First-principles data

We ran r2SCAN on Mo2Ti2C3 (C2/m) and found that its heat of formation is -0.5 eV atom⁻¹.
When Sc8PtAu2 (C2/m) is calculated with r2SCAN, the heat of formation is -0.7 eV atom⁻¹.
We ran r2SCAN+U on hexagonal CsNiF3 (P63/mmc) and found that its heat of formation is -2.6 eV atom⁻¹.
When IrV11 (Immm) is calculated with r2SCAN, the heat of formation is -0.2 eV atom⁻¹.
We ran r2SCAN on Y4RhGa (C2/c) and found that its heat of formation is -0.5 eV atom⁻¹.
We ran r2SCAN on LaPdIn5 (P4/mmm) and found that its heat of formation is -0.6 eV atom⁻¹.
When UMgBa2S6 (P2_1/c) is calculated with r2SCAN+rVV10, the heat of formation is -1.9 eV atom⁻¹.
We ran r2SCAN on Tl3LiTe2S6 (C2/m) and found that its heat of formation is -0.4 eV atom⁻¹.
We ran r2SCAN on Y2Fe15Al2 (R-3m) and found that its heat of formation is 0.0 eV atom⁻¹.
When Ga3PdSc4 (Pmm2) is calculated with r2SCAN, the heat of formation is -0.7 eV atom⁻¹.
When Pd5Rh (P4/mmm) is calculated with r2SCAN, the heat of formation is 0.0 eV atom⁻¹.
When Fe4MnCuO8 (F-43m) is calculated with r2SCAN+U, the heat of formation is -1.6 eV atom⁻¹.
When Nb3Ru4Zn (I4/mmm) is calculated with r2SCAN, the heat of formation is -0.4 eV atom⁻¹.
We ran r2SCAN+rVV10 on Rb2TaI2Br4 (Fmmm) and found that its heat of formation is -1.4 eV atom⁻¹.
When InMn4GeC2 (P-6m2) is calculated with r2SCAN, the heat of formation is -0.1 eV atom⁻¹.
When Mn5Si3 (I4mm) is calculated with r2SCAN, the heat of formation is -0.2 eV atom⁻¹. Experimentally, Mn5Si3 (P63/mcm) has a formation enthalpy of -200.9 kJ/mol (298 K).
We ran r2SCAN+rVV10 on Tl4ICl3 (Cmmm) and found that its heat of formation is -1.0 eV atom⁻¹.
When ZnPtNi (Cm) is calculated with r2SCAN, the heat of formation is -0.4 eV atom⁻¹.
When In2ZnTi9 (P4/mmm) is calculated with r2SCAN, the heat of formation is -0.2 eV atom⁻¹.
When RhRuMgCe (Pmmm) is calculated with r2SCAN, the heat of formation is -0.5 eV atom⁻¹.
When TiLaSb2 (P4/nmm) is calculated with r2SCAN+rVV10, the heat of formation is -1.0 eV atom⁻¹.
When Mg2Ca2Sr (P2_1/m) is calculated with r2SCAN, the heat of formation is 0.0 eV atom⁻¹.
When Mg2Pt3Ge (P63/mmc) is calculated with r2SCAN, the heat of formation is -0.7 eV atom⁻¹.
When K2SnB2O6 (R-3m) is calculated with r2SCAN, the heat of formation is -2.3 eV atom⁻¹.
When NpSb (P4/mmm) is calculated with r2SCAN+rVV10, the heat of formation is -0.7 eV atom⁻¹.
When NbTaO5 (Cc) is calculated with r2SCAN, the heat of formation is -2.9 eV atom⁻¹.
When Pb2BaO2Te (P2_1/m) is calculated with r2SCAN+rVV10, the heat of formation is -1.6 eV atom⁻¹.
We ran r2SCAN+rVV10 on HoNdH2Cl4 (P-6m2) and found that its heat of formation is -2.1 eV atom⁻¹.
We ran r2SCAN on TaLi2O3 (C2/m) and found that its heat of formation is -2.6 eV atom⁻¹.
When Pr3NbO4Cl6 (P63/m) is calculated with r2SCAN, the heat of formation is -3.0 eV atom⁻¹.
We ran r2SCAN on WVTa2 (Fm-3m) and found that its heat of formation is -0.1 eV atom⁻¹.
When AmPtBa2O6 (C2/m) is calculated with r2SCAN, the heat of formation is -2.4 eV atom⁻¹.